First-principles data

When an H atom (neighbours Ga at 1.58 Å (which has 3 O), Zn at 2.10 Å (4 O); nearest O at 2.49 and 2.60 Å) at interstitial H (charge -1; as H on metal; nearest metals Ga at 1.6 Å, Zn at 2.1 Å, Zn at 2.8 Å, Ga at 2.9 Å and Zn at 3.5 Å) in amorphous Ga-Zn oxide (Ga:Zn = 2:1) is calculated with HSE06 on r2SCAN geometries (remark: such values missed their lab check, which had only other elements; a learned potential made the glass; usually not the lowest form at this charge; includes a lasting rearrangement of the glass), the electric quadrupole coupling constant C_Q of the ²H nucleus is 0.069 MHz and the electric field gradient asymmetry parameter is 0.16.
We ran optB88-vdW on rev-vdW-DF2 geometries on an ordered monolayer of the thiol C6H6S (R-SH → RS* + H*, R = phenyl, H* on a surface anion) on uncoated wurtzite-phase ZnO (10-10) (remark: this kind of calculation missed its lab check) and found that its molecular areal density of lowest energy per molecule (candidates 2.39, 2.98 and 3.98) is 2.39 molecules/nm².
When a Ga atom (bonded to 4 O; 3.15 Å from the defect) at an O vacancy (charge +2; the missing O was bonded to 3 Ga; nearest metals Ga at 1.9 Å, Ga at 1.9 Å, Ga at 2.0 Å, Ga at 3.1 Å and Ga at 3.2 Å) in amorphous Ga2O3 is calculated with HSE06 on r2SCAN geometries (remark: such values missed their lab check; a learned potential made the glass), the ⁷¹Ga QCC (C_Q) is 13.9 MHz.
When Ga on Al's site near the interface of Al2O3 on GaN(0001) (1.1 Å into the amorphous Al2O3 from interface 2, the N face, (000-1), of GaN against Al2O3, at a site bonded to 1 N + 4 O) is calculated with HSE06 hybrid DFT (remark: one site in one model; one charge is only metastable; this method missed its lab check), the +1/0 CTL relative to the GaN VBM is -0.03 eV, the (+1/0) charge transition level below the CBM of GaN is 3.24 eV, the thermodynamic transition level ε(+1/0) relative to the valence band maximum of amorphous Al₂O₃ is 1.30 eV and the EC − Et (+1/0, a-Al₂O₃) is 4.14 eV.
We ran HSE06 hybrid DFT on N on the B site in BN (No. 216) (total magnetic moment 1 μB for q = +1 and 0 μB for q = 0) (remark: such energies were too low in their lab check) and found that its vertical emission energy for radiative capture of an electron by the defect in charge state +1 is 2.05 eV, its vertical excitation energy from the defect level to the CBM, initial charge state 0 is 3.98 eV, its vertical emission energy for radiative capture of a hole by the defect in charge state 0 is 1.81 eV and its vertical absorption energy for exciting a valence band electron to the defect at charge +1 is 3.74 eV.
When substitutional Cr on the Pb site in Pb₂ZrTiO₆ (No. 160) (Wyckoff 3a site with 9 O neighbours, mean distance 2.77 Å, under the most favourable growth conditions, Δμ_Cr = -2.4 eV and Δμ_Pb = 0 eV relative to the elemental phases) is calculated with r2SCAN with HSE06 band edges (remark: a lower state may be missing; not checked against measurements), the defect formation energy at the valence band maximum (q = +4) is -3.25 eV, the defect formation energy at the valence band maximum (q = +3) is -2.80 eV, the defect formation energy at the valence band maximum (q = +2) is -0.80 eV, the defect formation energy at the valence band maximum (q = +1) is -0.01 eV, the defect formation energy at the valence band maximum (q = 0) is 2.15 eV and the defect formation energy at the valence band maximum (q = -1) is 5.43 eV.
When Rh₂Si (No. 62) (Co₂Si-type, b < a < c, (010)[001] shear, all other stress components relaxed) is calculated with r2SCAN meta-GGA, the lowest Γ-point optical mode frequency at a shear strain of 21% (imaginary frequencies given as negative) is 1.70 THz.
When the reaction Ru(CH2CHCHCH2)(PhEt)* → Ru(PhEt)* + CH2CHCHCH2* on Ru(0001) (PhEt: ethylbenzene) is calculated with RPBE//rev-vdW-DF2 (remark: a bond is so stretched that an adsorbate may be little more than its pieces; DFT didn't follow the whole path), the reaction barrier measured from the adsorbed reactant is 1.20 eV.
We ran HISS on the F interstitial neighboring substitutional N on the O site in α-quartz SiO₂ (No. 154) (total magnetic moment 1 μB for q = -1 and 0 μB for q = -2) (remark: it has rearranged away from the named sites; the pair isn't bound at some charges; one vibration describes it poorly; such values missed their lab check) and found that its Huang–Rhys factor in charge state -1, starting from the geometry of charge state -2 is 54, its effective vibrational quantum ħΩ at charge -1 along the generalized coordinate Q between charge states -1 and -2 is 26 meV, its Huang–Rhys factor in charge state -2, starting from the geometry of charge state -1 is 74, its effective vibrational quantum ħΩ at charge -2 along the generalized coordinate Q between charge states -1 and -2 is 31 meV, its emission FWHM at 0 K for electron capture in charge state -1 is 0.51 eV and its emission linewidth at 0 K for hole capture by the -2 charge state is 0.48 eV.
We ran LAK on r2SCAN geometries on a Zn atom (neighbours O at 1.85, 1.86, 2.06 and 2.41 Å; nearest metal In at 2.87 Å; 2.63 Å from the defect) at an O vacancy (charge +2; the missing O was bonded to 2 In and 2 Zn; nearest metals Zn at 2.2 Å, In at 2.5 Å, Zn at 2.6 Å, In at 2.7 Å and Zn at 3.6 Å) in non-crystalline In–Ga–Zn oxide with [In]:[Ga]:[Zn] = 3:1:1 (remark: such values missed their lab check; a learned potential made the glass; the sign means little, as η is near 1) and found that its ⁶⁷Zn quadrupolar coupling constant C_Q is -45.4 MHz and its electric field gradient asymmetry parameter is 0.99.
We ran r2SCAN-D4//ωB97X-D3(BJ) on the gas-phase reaction Rh(hfac)(CO)₂ + HCOOH → Rh(HCOO)(CO)₂ + Hhfac (Hhfac: hexafluoroacetylacetone (enol), hfac: hexafluoroacetylacetonate) (remark: the same calculation in ωB97M-V missed its lab check on transition metals' reaction enthalpies) and found that its ΔH of reaction at 298 K is 50.7 kJ mol⁻¹.
We ran CCSD(T)//ωB97X-D3(BJ) on the gas-phase dissociation P(NHMe)3 → P(NHMe)2 + NHMe (remark: not checked against measurements) and found that its 0 K bond dissociation energy is 3.31 eV.